According to transition-state theory on optB88-vdW//r2SCAN+rVV10, the reaction Mo(C6H6)(C6H6·H)* + H2 → MoH(C6H6)(C6H6·H)* + H* (with that H on an atom that held the fragment, and then MoC12H14 leaves to the gas) on amorphous SiO2 with 4.1 OH per nm², carrying the product of O-H* + Mo(C6H6)2 → O-Mo(C6H6)(C6H6·H)* (at a gas pressure of 10 Pa, in a 1.45 nm² simulation cell) (remark: not checked against measurements; a lower path may exist; one patch of a glass that a learned potential made; the precursor's own reaction is doubtful; the slab has a lower form; with estimated vibrations) has an Arrhenius activation energy for reaction from the adsorbed state (250 °C) of 0.68 eV, a log10(k/s⁻¹) from the adsorbed state at 250 °C of 5.1, a log10(k_rev/s⁻¹) at 250 °C of 8.1 and a log10 of the reactive sticking probability at 250 °C of -11.4.

At the transition-state theory on r2SCAN+rVV10 level, the reaction NH2* + PhSH → SPh* + NH3 (PhSH = benzenethiol) on amorphous Si3N4, surface groups: 4.3 NH2/nm² + 4.3 NH/nm² (at a gas pressure of 10 Pa, in a 1.16 nm² simulation cell) (remark: this method missed its lab check on sticking probabilities; a lower path may exist; its edge-sharing tetrahedra may be unusually reactive; one patch of a glass that a learned potential made; the slab has a lower form) shows an Arrhenius activation energy for reaction from the adsorbed state (250 °C) of 1.06 eV, a log10 of the pre-exponential factor for the reaction from the adsorbed state in s⁻¹ at 250 °C of 12.1, a log10(k/s⁻¹) from the adsorbed state at 250 °C of 1.8, a log10(k_rev/s⁻¹) at 250 °C of 6.2 and a log10 of the reactive sticking probability at 250 °C of -8.5.